Computed values

Calculations on BiLa<sub>3</sub>Sb<sub>2</sub> (space group Immm, No. 71) with r²SCAN+rVV10 yield a band centre from the Fermi level (filled shells, Bi 6p) of -1.56 eV, an electrons per atom (filled shells, Sb 5s) of 1.5, a band centre from the Fermi level (filled shells, Sb 5s) of -8.50 eV, an electrons per atom (filled shells, Sb 5p) of 3.8 and a band centre from the Fermi level (filled shells, Sb 5p) of -1.69 eV. With r²SCAN+rVV10, we obtain for La4BiTe2Se (space group P2/m) a band centre from the Fermi level (filled shells, Se 4p) of -4.43 eV. Calculations on AuGaCl5 (space group C2/c) with r²SCAN+rVV10 yield a band centre from the Fermi level (filled shells, Cl 3p) of -3.20 eV. With r2SCAN, we obtain for C<sub>3</sub>Mo<sub>2</sub>S<sub>3</sub>Sc<sub>4</sub> (space group C2/c, No. 15) a band centre from the Fermi level (filled shells, S 3p) of -4.73 eV. With r²SCAN+rVV10, we obtain for La4AsP2S (space group Imma) a band centre from the Fermi level (filled shells, As 4p) of -2.28 eV, an electrons per atom (filled shells, P 3p) of 3.8, a band centre from the Fermi level (filled shells, P 3p) of -2.40 eV, an electrons per atom (filled shells, S 3p) of 4.6 and a band centre from the Fermi level (filled shells, S 3p) of -4.15 eV. Calculations on CGe<sub>3</sub>Tb<sub>5</sub> (space group P6<sub>3</sub>/mcm, No. 193) with r2SCAN yield a band centre from the Fermi level (filled shells, C 2p) of -1.64 eV. Calculations on La3P2Te (space group P-3m1) with r²SCAN+rVV10 yield a band centre from the Fermi level (filled shells, Te 5s) of -11.78 eV, an electrons per atom (filled shells, Te 5p) of 4.5 and a band centre from the Fermi level (filled shells, Te 5p) of -3.47 eV. With r2SCAN, we obtain for AsBa<sub>2</sub>Ge<sub>2</sub>In<sub>2</sub> (space group C2/m, No. 12) a band centre from the Fermi level (filled shells, As 4p) of -1.74 eV. With r²SCAN+rVV10, we obtain for PSn<sub>5</sub>Te<sub>4</sub> (space group Imm2, No. 44) a band centre from the Fermi level (filled shells, Te 5s) of -11.41 eV, an electrons per atom (filled shells, Te 5p) of 4.3 and a band centre from the Fermi level (filled shells, Te 5p) of -2.98 eV. Calculations on C<sub>2</sub>SbY<sub>4</sub> (space group Cmcm, No. 63) with r2SCAN yield a band centre from the Fermi level (filled shells, Sb 5p) of -2.75 eV. With r²SCAN+rVV10, we obtain for CsNiS<sub>3</sub>Sc (space group P2<sub>1</sub>/m, No. 11) a band centre from the Fermi level (filled shells, S 3p) of -2.77 eV. With r²SCAN+rVV10, we obtain for BiMnIn2Se6 (space group C2/c) a band centre from the Fermi level (filled shells, In 5s) of -6.40 eV, an electrons per atom (filled shells, In 5p) of 1.6, an electrons per atom (filled shells, Se 4p) of 4.6 and a band centre from the Fermi level (filled shells, Se 4p) of -2.57 eV.